Simulation summary

## γ′-gallium monoselenide [R-3m]
r2SCAN+D3(BJ) results
unit cell dimension a: 3.763 Å
c: 24.04 Å
density ρ: 5.025 g/cm^3
average nearest-neighbor distance ⟨dNN⟩: 2.441 Å
min. NN distance for Ga: 2.422 Å
experiment: GaSe (hexagonal): density = 5.03 g/cm³ (300 K)

## MgTiRhGa [F-43m]
PET-OMAD-S (machine-learned potential) results
remark: without LO-TO splitting
top zone-centre optical mode: 331 cm⁻¹

## VMoSSe3 [P3m1]
r2SCAN-L results
remark: doubtful: it includes the strain energy of another functional's geometry
formation energy: -0.81 eV atom⁻¹

## Bi4O7 [P-1]
DFT (r2SCAN) results
maximum first-shell bond length around bismuth: 2.780 Å

## CoPtF6 [R-3]
hybrid DFT (HSE06) results
lowest ω_opt(Γ) (< 0 if imaginary): 126.2 cm⁻¹

## Hf2AlO [P63/mmc]
DFT (LDA) results
remark: doubtful: it includes the strain energy of another functional's geometry
formation energy: -1.61 eV atom⁻¹

## SrPbSn2O6 [Imm2]
DFT (r2SCAN) results
electron band mass: 0.47 m₀

## Sr2AsCl [R-3m], +1% biaxial strain in the (0001) plane
r2SCAN+rVV10 results
atomic volume: 30.9 A^3/atom

## MoO3 [P63], -1.2% biaxial strain in the (10-10) plane
r2SCAN+SOC results
total energy per atom referenced to zero strain: 2.117 meV/atom
half-trace of the in-plane stress tensor (compression negative): -2.352 GPa

## GaAl3N3As [P3m1]
SCAN results
atomic volume: 13.1 A^3/atom

## Ti3Si4C7 [R3m]
DFT (PBEsol) results
elastic tensor component C13: 97.27 GPa
elastic tensor component C33: 402.8 GPa
elastic tensor component C44: 10.62 GPa
Poisson's ratio (Hill): 0.374

## ordered In0.5Ga0.25Al0.25Sb0.5P0.5 [P1]
DFT (PBEsol) results
electron band mass: 0.05 m₀